Calculated properties

MgCu2Ga3 (space group Immm) was studied in r2SCAN meta-GGA, where its Cu 3d projected DOS at the Fermi level (states/eV per Cu atom) equals 0.081, its Ga 4s projected DOS at the Fermi level (states/eV per Ga atom) equals 0.070 and its Ga 4p projected DOS at the Fermi level (states/eV per Ga atom) equals 0.33.
Within r2SCAN meta-GGA, rhombohedral Au4 Cu1 Ga2 (space group R-3m) is found to have a Cu 3d projected DOS at the Fermi level (states/eV per Cu atom) of 0.12, an Au 5d projected DOS at the Fermi level (states/eV per Au atom) of 0.10, a Ga 4s projected DOS at the Fermi level (states/eV per Ga atom) of 0.12 and a Ga 4p projected DOS at the Fermi level (states/eV per Ga atom) of 0.40.
Sc6NiPd5 (space group Immm) was studied in r2SCAN meta-GGA, where its Sc 3d projected DOS at the Fermi level (states/eV per Sc atom) equals 0.63, its Ni 3d projected DOS at the Fermi level (states/eV per Ni atom) equals 0.48 and its Pd 4d projected DOS at the Fermi level (states/eV per Pd atom) equals 0.18.
La2Sc3Si4 (space group P21/c) was studied in r2SCAN meta-GGA, where its La 5d projected DOS at the Fermi level (states/eV per La atom) equals 1.02, its La 4f projected DOS at the Fermi level (states/eV per La atom) equals 0.090, its Sc 3d projected DOS at the Fermi level (states/eV per Sc atom) equals 1.24 and its Si 3p projected DOS at the Fermi level (states/eV per Si atom) equals 0.21.
Mg5RhIr2 (space group Pbam) was studied in r2SCAN meta-GGA, where its Rh 4d projected DOS at the Fermi level (states/eV per Rh atom) equals 0.21 and its Ir 5d projected DOS at the Fermi level (states/eV per Ir atom) equals 0.34.
orthorhombic Cu2 Ni1 Sn1 (space group Pmmn) was studied in r2SCAN meta-GGA, where its Cu 3d projected DOS at the Fermi level (states/eV per Cu atom) equals 0.10, its Ni 3d projected DOS at the Fermi level (states/eV per Ni atom) equals 0.55, its Sn 5s projected DOS at the Fermi level (states/eV per Sn atom) equals 0.083 and its Sn 5p projected DOS at the Fermi level (states/eV per Sn atom) equals 0.39.
Sr2CuIO6 (space group I4/m) was studied in r2SCAN meta-GGA, where its Sr 4d projected DOS at the Fermi level (states/eV per Sr atom) equals 0.002, its Cu 3d projected DOS at the Fermi level (states/eV per Cu atom) equals 0.61, its I 5p projected DOS at the Fermi level (states/eV per I atom) equals 0.010 and its O 2p projected DOS at the Fermi level (states/eV per O atom) equals 0.043.
Within r2SCAN meta-GGA, orthorhombic Fe5 Ir3 (space group Cmmm) is found to have a Fe 3d projected DOS at the Fermi level (states/eV per Fe atom) of 0.32 and an Ir 5d projected DOS at the Fermi level (states/eV per Ir atom) of 0.15.
Within r2SCAN meta-GGA, orthorhombic Ba1 Co2 Sn8 (space group Cccm) is found to have a Ba 5d projected DOS at the Fermi level (states/eV per Ba atom) of 0.33, a Co 3d projected DOS at the Fermi level (states/eV per Co atom) of 0.72, a Sn 5s projected DOS at the Fermi level (states/eV per Sn atom) of 0.064 and a Sn 5p projected DOS at the Fermi level (states/eV per Sn atom) of 0.29.
orthorhombic Pt6 Sc1 Zn5 (space group Cmmm) was studied in r2SCAN meta-GGA, where its Sc 3d projected DOS at the Fermi level (states/eV per Sc atom) equals 0.44, its Pt 5d projected DOS at the Fermi level (states/eV per Pt atom) equals 0.15 and its Zn 3d projected DOS at the Fermi level (states/eV per Zn atom) equals 0.009.
Within r2SCAN meta-GGA, hexagonal C1 Dy5 Si3 (space group P63/mcm) is found to have a Dy 5d projected DOS at the Fermi level (states/eV per Dy atom) of 0.70, a Si 3p projected DOS at the Fermi level (states/eV per Si atom) of 0.67 and a C 2p projected DOS at the Fermi level (states/eV per C atom) of 0.79.
rhombohedral Au1 Ca3 Zn8 (space group R3m) was studied in r2SCAN meta-GGA, where its Ca 3d projected DOS at the Fermi level (states/eV per Ca atom) equals 0.52, its Au 5d projected DOS at the Fermi level (states/eV per Au atom) equals 0.059 and its Zn 3d projected DOS at the Fermi level (states/eV per Zn atom) equals 0.008.
tetragonal Ag2 Cl7 Cs1 K2 (space group I4/mmm) was studied in r²SCAN+rVV10, where its Ag 4d projected DOS at the Fermi level (states/eV per Ag atom) equals 0.38 and its Cl 3p projected DOS at the Fermi level (states/eV per Cl atom) equals 0.20.
Sc5CSe5 (space group C2/m) was studied in r2SCAN meta-GGA, where its Sc 3d projected DOS at the Fermi level (states/eV per Sc atom) equals 0.50, its C 2p projected DOS at the Fermi level (states/eV per C atom) equals 0.036 and its Se 4p projected DOS at the Fermi level (states/eV per Se atom) equals 0.033.
Within r2SCAN meta-GGA, tetragonal Ba1 Ga2 Ir1 Rh1 (space group P4/nmm) is found to have a Ba 5d projected DOS at the Fermi level (states/eV per Ba atom) of 0.31, a Rh 4d projected DOS at the Fermi level (states/eV per Rh atom) of 0.30, an Ir 5d projected DOS at the Fermi level (states/eV per Ir atom) of 0.48, a Ga 4s projected DOS at the Fermi level (states/eV per Ga atom) of 0.062 and a Ga 4p projected DOS at the Fermi level (states/eV per Ga atom) of 0.36.
tetragonal Fe1 Hf5 Sb2 (space group I4/mcm) was studied in r2SCAN meta-GGA, where its Hf 5d projected DOS at the Fermi level (states/eV per Hf atom) equals 0.87, its Fe 3d projected DOS at the Fermi level (states/eV per Fe atom) equals 0.79, its Sb 5s projected DOS at the Fermi level (states/eV per Sb atom) equals 0.013 and its Sb 5p projected DOS at the Fermi level (states/eV per Sb atom) equals 0.089.
orthorhombic In4 Pd5 Sr2 (space group Fmmm) was studied in r2SCAN meta-GGA, where its Sr 4d projected DOS at the Fermi level (states/eV per Sr atom) equals 0.24, its Pd 4d projected DOS at the Fermi level (states/eV per Pd atom) equals 0.22, its In 5s projected DOS at the Fermi level (states/eV per In atom) equals 0.051 and its In 5p projected DOS at the Fermi level (states/eV per In atom) equals 0.44.
trigonal Au2 Ca3 P4 Zn2 (space group P-3m1) was studied in r2SCAN meta-GGA, where its Ca 3d projected DOS at the Fermi level (states/eV per Ca atom) equals 0.086, its Au 5d projected DOS at the Fermi level (states/eV per Au atom) equals 0.009, its Zn 3d projected DOS at the Fermi level (states/eV per Zn atom) equals 0.002 and its P 3p projected DOS at the Fermi level (states/eV per P atom) equals 0.025.
Within r2SCAN meta-GGA, trigonal C3 In2 N3 Ti8 (space group P-3m1) is found to have a Ti 3d projected DOS at the Fermi level (states/eV per Ti atom) of 0.61, an In 5s projected DOS at the Fermi level (states/eV per In atom) of 0.019, an In 5p projected DOS at the Fermi level (states/eV per In atom) of 0.12, a C 2p projected DOS at the Fermi level (states/eV per C atom) of 0.027 and a N 2p projected DOS at the Fermi level (states/eV per N atom) of 0.049.
Within r2SCAN meta-GGA, orthorhombic Ga10 La3 Pt1 (space group Pmmm) is found to have a La 5d projected DOS at the Fermi level (states/eV per La atom) of 0.53, a La 4f projected DOS at the Fermi level (states/eV per La atom) of 0.080, a Pt 5d projected DOS at the Fermi level (states/eV per Pt atom) of 0.084, a Ga 4s projected DOS at the Fermi level (states/eV per Ga atom) of 0.031 and a Ga 4p projected DOS at the Fermi level (states/eV per Ga atom) of 0.18.
Co3IrSe8 (space group C2/m) was studied in r²SCAN+rVV10, where its Co 3d projected DOS at the Fermi level (states/eV per Co atom) equals 0.64, its Ir 5d projected DOS at the Fermi level (states/eV per Ir atom) equals 0.83 and its Se 4p projected DOS at the Fermi level (states/eV per Se atom) equals 0.60.
hexagonal Al3 Ni2 U1 (space group P6/mmm) was studied in r2SCAN meta-GGA, where its U 6d projected DOS at the Fermi level (states/eV per U atom) equals 0.32, its U 5f projected DOS at the Fermi level (states/eV per U atom) equals 1.09, its Ni 3d projected DOS at the Fermi level (states/eV per Ni atom) equals 0.31 and its Al 3p projected DOS at the Fermi level (states/eV per Al atom) equals 0.19.
Within r²SCAN+rVV10, Sn6SbAs2Te3 (space group C2/m) is found to have a Sn 5s projected DOS at the Fermi level (states/eV per Sn atom) of 0.22, a Sn 5p projected DOS at the Fermi level (states/eV per Sn atom) of 0.23, a Sb 5s projected DOS at the Fermi level (states/eV per Sb atom) of 0.028, a Sb 5p projected DOS at the Fermi level (states/eV per Sb atom) of 0.76, an As 4s projected DOS at the Fermi level (states/eV per As atom) of 0.026 and an As 4p projected DOS at the Fermi level (states/eV per As atom) of 0.49.
ScNi2P2 (space group P4/nmm) was studied in r2SCAN meta-GGA, where its Sc 3d projected DOS at the Fermi level (states/eV per Sc atom) equals 0.43, its Ni 3d projected DOS at the Fermi level (states/eV per Ni atom) equals 0.36 and its P 3p projected DOS at the Fermi level (states/eV per P atom) equals 0.19.
Within r2SCAN meta-GGA, hexagonal Ba2 Si7 Sr3 (space group P-62m) is found to have a Ba 5d projected DOS at the Fermi level (states/eV per Ba atom) of 0.26, a Sr 4d projected DOS at the Fermi level (states/eV per Sr atom) of 0.25 and a Si 3p projected DOS at the Fermi level (states/eV per Si atom) of 0.14.
cubic Cu4 Ga1 Mg1 (space group F-43m) was studied in r2SCAN meta-GGA, where its Cu 3d projected DOS at the Fermi level (states/eV per Cu atom) equals 0.15, its Ga 4s projected DOS at the Fermi level (states/eV per Ga atom) equals 0.057 and its Ga 4p projected DOS at the Fermi level (states/eV per Ga atom) equals 1.07.
Within r2SCAN meta-GGA, monoclinic C2 Ge1 S3 Sc6 (space group C2/m) is found to have a Sc 3d projected DOS at the Fermi level (states/eV per Sc atom) of 0.18, a Ge 4s projected DOS at the Fermi level (states/eV per Ge atom) of 0.001, a Ge 4p projected DOS at the Fermi level (states/eV per Ge atom) of 0.24, a C 2p projected DOS at the Fermi level (states/eV per C atom) of 0.016 and a S 3p projected DOS at the Fermi level (states/eV per S atom) of 0.018.
Within r2SCAN meta-GGA, orthorhombic H5 Pa2 (space group Ibam) is found to have a Pa 6d projected DOS at the Fermi level (states/eV per Pa atom) of 0.36, a Pa 5f projected DOS at the Fermi level (states/eV per Pa atom) of 1.29 and a H 1s projected DOS at the Fermi level (states/eV per H atom) of 0.007.
cubic C1 Mn3 W3 (space group Fd-3m) was studied in r2SCAN meta-GGA, where its W 5d projected DOS at the Fermi level (states/eV per W atom) equals 0.46, its Mn 3d projected DOS at the Fermi level (states/eV per Mn atom) equals 0.43 and its C 2p projected DOS at the Fermi level (states/eV per C atom) equals 0.052.
Within r2SCAN meta-GGA, monoclinic Hf3 S6 Sc1 (space group C2/m) is found to have a Sc 3d projected DOS at the Fermi level (states/eV per Sc atom) of 0.70, a Hf 5d projected DOS at the Fermi level (states/eV per Hf atom) of 1.00 and a S 3p projected DOS at the Fermi level (states/eV per S atom) of 0.11.
Within r2SCAN meta-GGA, monoclinic Bi1 P5 (space group P21/m) is found to have a Bi 6s projected DOS at the Fermi level (states/eV per Bi atom) of 0.004, a Bi 6p projected DOS at the Fermi level (states/eV per Bi atom) of 0.052 and a P 3p projected DOS at the Fermi level (states/eV per P atom) of 0.020.
trigonal Al3 Pd2 Rh1 (space group P-3m1) was studied in r2SCAN meta-GGA, where its Rh 4d projected DOS at the Fermi level (states/eV per Rh atom) equals 0.68, its Pd 4d projected DOS at the Fermi level (states/eV per Pd atom) equals 0.28 and its Al 3p projected DOS at the Fermi level (states/eV per Al atom) equals 0.31.